NaScBi2O6 [#146] by HSE06 (remark: doubtful: it includes the strain energy of another functional's geometry) → formation energy from the elements -1.8 eV per atom
Zn3S2Se [Cmc21] by vdW-DF2 (remark: doubtful: it includes the strain energy of another functional's geometry) → formation energy from the elements -0.9 eV per atom
Zr2TaSe6 [C2/m], sheet, 1 layer by HSE06+D3(BJ) (remark: doubtful: it includes the strain energy of another functional's geometry) → formation energy from the elements -1.1 eV per atom
Bi2Se2Te [#160], freestanding sheet, 1 layer by PET-OMat-S+D3(BJ) (machine-learned potential) → formation energy from the elements -0.3 eV per atom
Ta4Pt5Zn [#123] by r2SCAN → formation energy from the elements -0.7 eV per atom
Cs4ZnCdSb2H2 [#6] by PET-OMat-S (machine-learned potential) → formation energy from the elements -0.3 eV per atom
Y2ScTe2 [#127] by PBEsol → formation energy from the elements -1.1 eV per atom
Hf3S4SeTe [#8] by r2SCAN+D3(BJ) → formation energy from the elements -1.7 eV per atom
Ta5VSi2 [#115] by MS1 → formation energy from the elements -0.2 eV per atom
Si3CSn2 [#8] by optB88-vdW (remark: doubtful: it includes the strain energy of another functional's geometry) → formation energy from the elements 0.3 eV per atom
CaSn2S3 [#139] by optB88-vdW → formation energy from the elements -1.3 eV per atom
SrHfP2 [#160] by SCAN+rVV10 (remark: doubtful: it includes the strain energy of another functional's geometry) → formation energy from the elements -1.3 eV per atom